Simulation summary

compound, symmetry, method, remark, result
C4H10N14O3, "P-1, triclinic", hybrid DFT (HSE06), -, calculated least direct gap 3.56 eV; calculated band gap with spin-orbit coupling 3.47 eV
C12H12BN8Tl, P-1, hybrid DFT (HSE06), -, calculated least direct gap 5.26 eV; calculated band gap with spin-orbit coupling 5.04 eV; calculated least direct gap with spin-orbit coupling 5.10 eV
ZnAl2VO6, C2/c, hybrid DFT (HSE06), -, calculated least direct gap 2.92 eV
BaTb2O4, Pnma, hybrid DFT (HSE06), 4f levels left out, calculated least direct gap 4.72 eV
C10H9N3O2, P21, hybrid DFT (HSE06), -, calculated least direct gap 4.68 eV; calculated band gap with spin-orbit coupling 4.68 eV
RbHgF5 (rubidium mercury fluoride), "C2/m, monoclinic", DFT (r2SCAN), -, calculated least direct gap 0.14 eV; calculated band gap with spin-orbit coupling 0.13 eV
ordered Rb0.2K0.8I, "I4/mmm, tetragonal", hybrid DFT (HSE06), -, calculated least direct gap 4.99 eV; calculated band gap with spin-orbit coupling 4.65 eV; calculated least direct gap with spin-orbit coupling 4.65 eV
Rb2CdGeCl6, "Fm-3m, cubic", hybrid DFT (HSE06), -, calculated least direct gap 3.52 eV; calculated band gap with spin-orbit coupling 2.62 eV
CsRb2NpCl8 (cesium rubidium neptunium chloride), "P2/m, monoclinic", hybrid DFT (HSE06), -, calculated least direct gap 0.19 eV
CsRbSiOSeS, "C2/m, monoclinic", hybrid DFT (HSE06), -, calculated least direct gap 4.19 eV; calculated band gap with spin-orbit coupling 4.03 eV
Tl2Zr2S5 (thallium zirconium sulfide), "C2/c, monoclinic", r2SCAN+rVV10, -, calculated least direct gap 2.09 eV; calculated band gap with spin-orbit coupling 1.87 eV
InGaSe3, Cmc21, hybrid DFT (HSE06), -, calculated least direct gap 1.93 eV; calculated band gap with spin-orbit coupling 1.72 eV
Ra2LuSbO6, "Fm-3m, cubic", hybrid DFT (HSE06), -, calculated least direct gap 5.00 eV; calculated band gap with spin-orbit coupling 4.99 eV; calculated least direct gap with spin-orbit coupling 4.99 eV
(O2)Bi2F6, "Cmce, orthorhombic", hybrid DFT (HSE06), -, calculated least direct gap 4.00 eV; calculated band gap with spin-orbit coupling 3.85 eV
CaCeFeN3, P21/m, hybrid DFT (HSE06), -, calculated least direct gap 1.09 eV
Er2SiBr2, "P-3m1, trigonal", hybrid DFT (HSE06), 4f levels left out, calculated least direct gap 0.76 eV
Na3Y2TiTe6, C2/m, hybrid DFT (HSE06), -, calculated least direct gap 1.82 eV; calculated band gap with spin-orbit coupling 1.40 eV
ordered Hg0.8Cd0.2F2, "I4/m, tetragonal", hybrid DFT (HSE06), -, calculated least direct gap 3.20 eV; calculated band gap with spin-orbit coupling 2.86 eV; calculated least direct gap with spin-orbit coupling 2.86 eV
Rb2CeNd2Se6 (rubidium cerium neodymium selenide), "C2/m, monoclinic", hybrid DFT (HSE06), 4f levels left out, calculated least direct gap 2.15 eV
BaAg2NpBr8 (barium silver neptunium bromide), "P-1, triclinic", hybrid DFT (HSE06), -, calculated least direct gap 1.98 eV
Sn2O(CN2), "Pccn, orthorhombic", hybrid DFT (HSE06), -, calculated least direct gap 2.35 eV; calculated band gap with spin-orbit coupling 1.99 eV; calculated least direct gap with spin-orbit coupling 2.34 eV
LaGeTeO6, "P312, trigonal", hybrid DFT (HSE06), -, calculated least direct gap 3.66 eV
ordered W0.5Mo0.5O2, "Cmmm, orthorhombic", hybrid DFT (HSE06), -, calculated least direct gap 0.34 eV
Rb2SnTe3O12, R-3m, hybrid DFT (HSE06), -, calculated least direct gap 3.01 eV; calculated band gap with spin-orbit coupling 2.80 eV; calculated least direct gap with spin-orbit coupling 3.02 eV
KRuCl6 (potassium ruthenium chloride), "R-3, rhombohedral", r2SCAN+rVV10, -, calculated least direct gap 1.04 eV
C22H24CoN4O8, "P-1, triclinic", hybrid DFT (HSE06), -, calculated least direct gap 4.01 eV
Na5HfAs3 (sodium hafnium arsenide), "P2_1/c, monoclinic", hybrid DFT (HSE06), -, calculated least direct gap 1.61 eV; calculated band gap with spin-orbit coupling 1.57 eV; calculated least direct gap with spin-orbit coupling 1.61 eV
RbKPuCl6 (rubidium potassium plutonium chloride), "P-31c, trigonal", hybrid DFT (HSE06), -, calculated least direct gap 2.88 eV
KAg2UCl8 (potassium silver uranium chloride), "P-1, triclinic", hybrid DFT (HSE06), -, calculated least direct gap 1.60 eV
ordered Mg0.75Cd0.25O, "Pmn2_1, orthorhombic", hybrid DFT (HSE06), -, calculated least direct gap 3.84 eV; calculated band gap with spin-orbit coupling 3.72 eV
AgFeCl3 (silver iron chloride), "C2/m, monoclinic", hybrid DFT (HSE06), -, calculated least direct gap 3.48 eV
KGeH2F8, P-1, hybrid DFT (HSE06), -, calculated least direct gap 2.76 eV